Q: What does PBEsol+D3(BJ) give for InGaAl2Sb4 in P3m1 (P3m1 order with 10% unlike pairs) (remark: doubtful: it includes the strain energy of another functional's geometry)?
A: The ΔE relative to the P3m1 ordered structure (20% unlike pairs) is -1.395 meV/atom.

Q: What does PET-OMat-S+D3(BJ) (machine-learned potential) give for 1T-SnSSe (50% unlike-species pairs, P3m1 ordering)?
A: The ΔE relative to the P3m1 ordered structure (20% unlike pairs) is 2.517 meV/atom.

Q: What does PET-MAD-S 1.6 (machine-learned potential) give for Ge5 Si2 Sn1 in P3m1, #156 (10% unlike-species pairs, P3m1 ordering)?
A: The ΔE relative to the P3m1 ordered structure (20% unlike pairs) is -1.649 meV/atom.

Q: What does r²SCAN give for As2 In4 P1 Sb1 in P3m1, #156 (40% unlike-species pairs, P3m1 ordering)?
A: The ΔE relative to the P3m1 ordered structure (20% unlike pairs) is -0.135 meV/atom.

Task: estimate the GGA-PBEsol result for MgCdZn2S4 in P3m1 (P3m1 order with 40% unlike pairs).
Answer: ΔE relative to the P3m1 ordered structure (20% unlike pairs) 2.523 meV/atom

Q: What does Stillinger-Weber (force field) give for Cd2 Hg1 Te4 Zn1 in P3m1, #156 (10% unlike-species pairs, P3m1 ordering)?
A: The ΔE relative to the P3m1 ordered structure (20% unlike pairs) is -0.077 meV/atom.

Q: What does PET-OMAD-S (machine-learned potential) give for Cd2 Hg3 Te6 Zn1 in P3m1, #156 (40% unlike-species pairs, P3m1 ordering)?
A: The ΔE relative to the P3m1 ordered structure (20% unlike pairs) is 0.667 meV/atom.

Task: estimate the LDA result for Cd4 Hg1 Se5 in P63mc, #186.
Answer: ΔE relative to the P3m1 ordered structure (20% unlike pairs) 0.164 meV/atom

Q: What does GGA-PBEsol give for Al2 Ga1 N4 Sc1 in P3m1, #156 (30% unlike-species pairs, P3m1 ordering)?
A: The ΔE relative to the P3m1 ordered structure (20% unlike pairs) is 4.557 meV/atom.

Task: estimate the PBE+D3(BJ) result for Cd2 Hg1 Te6 Zn3 in P3m1, #156 (30% unlike-species pairs, P3m1 ordering) (remark: doubtful: it includes the strain energy of another functional's geometry).
Answer: ΔE relative to the P3m1 ordered structure (20% unlike pairs) 0.255 meV/atom

Q: What does LDA give for Al1 Ga1 In2 P4 in P3m1, #156 (10% unlike-species pairs, P3m1 ordering) (remark: doubtful: it includes the strain energy of another functional's geometry)?
A: The ΔE relative to the P3m1 ordered structure (20% unlike pairs) is -0.005 meV/atom.

Q: What does GGA-PBE give for Ga1 Ge2 Sb1 Te5 in P3m1, #156 (10% unlike-species pairs, P3m1 ordering) (remark: doubtful: it includes the strain energy of another functional's geometry)?
A: The ΔE relative to the P3m1 ordered structure (20% unlike pairs) is 7.851 meV/atom.

Q: What does r²SCAN give for TaW2Mo2C5 in P-6m2 (P-6m2 order with 7% unlike pairs) (remark: doubtful: it includes the strain energy of another functional's geometry)?
A: The ΔE relative to the P3m1 ordered structure (20% unlike pairs) is -0.478 meV/atom.

Task: estimate the PET-OMAD-S (machine-learned potential) result for Cd1 Hg1 Se4 Zn2 in P3m1, #156 (30% unlike-species pairs, P3m1 ordering).
Answer: ΔE relative to the P3m1 ordered structure (20% unlike pairs) -0.409 meV/atom

Task: estimate the PET-OMAD-S (machine-learned potential) result for Al1 Ga1 In2 N4 in P3m1, #156 (40% unlike-species pairs, P3m1 ordering).
Answer: ΔE relative to the P3m1 ordered structure (20% unlike pairs) 2.459 meV/atom

Task: estimate the GGA-PBE result for Mg1 O5 Zn4 in P63mc, #186 (remark: doubtful: it includes the strain energy of another functional's geometry).
Answer: ΔE relative to the P3m1 ordered structure (20% unlike pairs) 0.365 meV/atom

Q: What does SCAN give for Cd1 Mg2 O4 Zn1 in P3m1, #156 (10% unlike-species pairs, P3m1 ordering) (remark: doubtful: it includes the strain energy of another functional's geometry)?
A: The ΔE relative to the P3m1 ordered structure (20% unlike pairs) is 5.007 meV/atom.

Task: estimate the HSEsol result for W2SeTe3 in P-3m1 (P-3m1 order with 5% unlike pairs) (remark: doubtful: it includes the strain energy of another functional's geometry).
Answer: ΔE relative to the P3m1 ordered structure (20% unlike pairs) 0.892 meV/atom